Computed values

With PBEsol on HSE06 geometries, we obtain for Ti_Hf-V_O in m-HfO2 (charge +1, spin 1/2, on the O site with 3 Hf at a mean 2.08 Å, about C1 symmetry, nucleus: Hf with 7 O at 2.06 to 2.27 Å, 3.32 Å from the atom with the most spin) (remark: hardly checked against measurements for such a metal; the isotropic part lacks core polarization) an isotropic component of the ¹⁷⁷Hf hyperfine tensor of 16.3 MHz and a ¹⁷⁷Hf anisotropic hyperfine parameter b (A∥ = a + 2b) of 0.46 MHz.